| Compound | Method | Remark | Ru-O distance in the transition state (breaking bond) [Å] | Magnitude of the transition state's imaginary frequency (rigid slab) [cm-1] | Net Bader charge on the adsorbate in the transition state [e] | Zero-point correction to the forward barrier [eV] |
|---|---|---|---|---|---|---|
| Ru(CO)4(ads) → Ru(CO)3(ads) + CO(ads) on mixed-terminated (Al/Ru) RuAl(110) | rev-vdW-DF2 | the barrier may be far too high, as the path may not begin at the reactant's lowest pose; it probably has a faster way to split; the saddle is mainly another motion than the bond's breaking; further bonds break past the saddle | 3.60 | 111 | -1.57 | 0.02 |